Calculated properties

## Be2PtS3 (space group P4_2/mmc, No. 131)
DD-r²SCANH with spin-orbit coupling results
difference between the lowest direct and fundamental band gaps (E_dir − Eg) in DD-r2SCANH: 0.15 eV

## Cu2BeO3 (space group I-4m2)
r2SCAN results
maximum local moment m_max: 0.59 μ_B

## CaBeAsH (space group P3m1, No. 156)
diffusion Monte Carlo on cohesion (with LDA's fixed nodes, against r²SCAN+rVV10) results
diffusion Monte Carlo correction to the cohesive energy: -0.31 eV atom⁻¹

## LiFeF4 (space group P2_12_12, No. 18)
a test of r²SCAN+U's magnetic order (no splitting calculated) results
mean altermagnetic spin-splitting energy calculated with the HSE06 hybrid functional: 0.000 eV

## Mn2Co (space group I4/mmm, No. 139)
PBE results
maximum local moment m_max: 2.32 μ_B
magnetization: 0.00 T
absolute value of the spin polarization at EF: 0.0 %
FM stabilisation energy against the most favourable competing order: -155 meV per magnetic atom

## rock-salt ScN (space group Fm-3m, No. 225), start: r²SCAN
G0W0 from r²SCAN results
smallest direct quasiparticle gap from G0W0 on top of r2SCAN: 2.11 eV
difference between the direct and fundamental band gaps (G0W0 from r2SCAN): 1.02 eV
observed: smallest direct gap 2.1 eV (rock-salt)

## trigonal K2GeF6
r2SCAN results
formation enthalpy: -3.0 eV atom⁻¹
observed: formation enthalpy -2603 kJ/mol (298 K)

## KNaTa2O6 (space group R3, No. 146)
HSE06 results
calculated E_gap: 6.2 eV

## BaPb2F6 (space group P3, No. 143)
HSEsol results
calculated Eg (direct): 5.29 eV
calculated band-gap energy (incl. SOC): 4.73 eV
crystal density: 7.67 g/cm3
energy above the convex hull of competing phases: 34 meV per atom

## FeTiTaO6 (space group P42nm)
PBE results
net magnetization: 0.0 μB/atom

## BaRu2O6 (space group Amm2, No. 38)
r2SCAN results
maximum local moment m_max: 1.20 μ_B
magnetization: 0.00 T

## NaLi2AlF6 (space group I41/acd)
PBE0 results
calculated E_gap: 10.4 eV

## ZrSi2S6 (space group C222)
optB86b-vdW results
atomic volume: 25 Å³ per atom

## LiGaSeS (space group Pna2_1, No. 33)
HSE06 results
atomic volume: 22 Å³ per atom

## Cs2CaF4 (space group I4/mmm, No. 139)
r²SCAN0 results
calculated Eg (direct): 9.61 eV
crystal density: 4.27 g/cm3
energy above the convex hull of competing phases: -2 meV per atom

## Cs2KYBr6 (space group P21/c)
r²SCAN+rVV10 results
net magnetization: 0.0 μB/atom